First-principles data

* Mg2PAs3 (space group Cmc21): DFT-PBEsol mean electron mass 0.42 m_e
* MgSiO3 (space group C2/m, monoclinic): DFT-PBEsol mean electron mass 0.42 m_e
* In7As3Sb4 (space group R3m, rhombohedral): MGGAC (remark: doubtful: the gap is so narrow that the bands may be inverted) mean electron mass 0.05 m_e
* K2HfI6 (space group R-3, rhombohedral): DFT-r2SCAN (remark: doubtful) mean electron mass 1.31 m_e
* SnGe2SiO8 (space group P-4): HISS mean electron mass 0.59 m_e
* RbKLaYO4 (space group P2/m, monoclinic): DFT-PBEsol mean electron mass 0.66 m_e
* Ti2SnS6 (space group P-3m1, trigonal): r2SCAN+rVV10 mean electron mass 0.78 m_e
* Ag2CuTaTe4 (space group P-42m, tetragonal): DFT-PBEsol mean electron mass 0.95 m_e